Calculated properties

With r²SCAN ΔSCF, we obtain for an O atom (bonded to 2 Hf at 1.95 to 1.97 Å with an angle of 108°; 2.7 Å from the defect's centre; 4.3 Å into the monoclinic HfO2(010) from the electrode's outer plane) at interstitial O (2.1 Å into the monoclinic HfO2(010) from the electrode's outer plane) in a stack of HfO2 (monoclinic, (010) orientation) between TiN(001) electrode layers (remark: atoms' shifts narrowly missed their lab check; one small model of the interface; the stack has a lower, rebuilt form; includes a wider rearrangement of the stack; atoms move off their sites) a core-level O 1s binding-energy shift (relative to the same atom without the defect) of -0.70 eV.

Calculations on CH2C(CH)CH2* → CH2C(C)CH2* + H* on the Al-terminated θ-CuAl2(001) surface with rev-vdW-DF2 (remark: not checked against measurements; the surface itself rearranges) yield a reaction energy (each species adsorbed separately) of 0.48 eV.